W(CH3)F5 adsorbed on W(110) by rev-vdW-DF2 (remark: some starts fell apart, so it may be short-lived) → longest W-F bond length in the adsorbate 2.18 Å